Calculated properties

rev-vdW-DF2 gives BaSnNb$_2$O$_6$ in P4/mmm, #123 (at 10 GPa) an average DOS within approximately ±0.2 eV of the Fermi level of 0.296 states/eV per atom. GGA-PBEsol predicts that B12GeC2 in Cm (remark: doubtful) has an electron effective mass m* of 0.43 m₀. GGA-PBE gives Li$_6$F$_5$Br in P2/m, #10 (at 6 GPa) a longest Li bond length in the first coordination shell of 2.231 Å and a relative volume change of -11.99 %. MACE-MPA-0 (machine-learned potential) predicts that RuNiSi$_2$ in P2$_1$, #4 (uniaxial [001] strain of -1%) has a V/N of 12.1 Å^3/atom. PBEsol+D3(BJ) predicts that KF in Fm-3m, #225 (ε$_{biax}$ = +2.4% in the (001) plane) has a lowest Γ-point phonon frequency excluding acoustic modes (imaginary reported as negative) of 164.3 1/cm. r2SCAN+D3(BJ) predicts that Al2Ge4O11 in P-1 (+1% uniaxial strain along [010], other dimensions held) has a hole effective mass m$_h$* harmonically averaged over directions of 3.340 m₀, an E$_{strained}$ − E$_{unstrained}$ of 0.414 meV per atom and a uniaxial normal stress (compression negative) of 1.432 GPa. DFT-LDA gives ordered Sn$_{0.25}$Si$_{0.75}$ in P-4m2, #115 (lattice fixed to that of GeSi$_3$) (remark: doubtful) an average DOS within approximately ±0.2 eV of the Fermi level of 0.019 states/eV per atom. GGA-PBE gives Ba$_5$Ni$_5$Sb in P-6m2, #187 a net magnetic moment μ of 0.00 μB per atom. r²SCAN gives Na$_3$ScF$_2$Br$_4$ in I4/mmm, #139 (remark: doubtful) an electron effective mass m* of 2.69 m₀. GGA-PBEsol gives LaLuAl2O6 in R32 (+1% uniaxial strain along [0001]) (remark: doubtful) a hole effective mass m$_h$* harmonically averaged over directions of 0.940 m₀. DFT-LDA gives SnGe13 in Cm (-1% biaxial strain in the (010) plane) (remark: doubtful: the gap is so narrow that the bands may be crossed or inverted) a computed band gap of 0.13 eV. PBE+D3(BJ) gives WSe$_3$ in P4/mbm, #127 (+1.5% biaxial strain in (001), no Poisson relaxation) an E$_{strained}$ − E$_{unstrained}$ of 0.801 meV per atom and a mean in-plane stress σ$_∥$ (positive = tensile) of 0.275 GPa. PBE+D3(BJ) predicts that W4As3Te2Br3 in Pm has an E$_{form}$ of 0.03 eV atom⁻¹. In experiments on AgGaS2 (I-42d), the band gap is 2.62 eV (298 K). HSE predicts that AgGaS$_2$ in Amm2, #38 has a computed band gap of 0.00 eV. MACE-MPA-0 (machine-learned potential) predicts that HfZrTi2O8 in Pm has a V/N of 11.2 Å^3/atom. GGA-PBE predicts that MoNi$_2$Sn in Fm-3m, #225 (ε$_{biax}$ = +1.5% in the (001) plane) has a net magnetic moment μ of 0.30 μB per atom.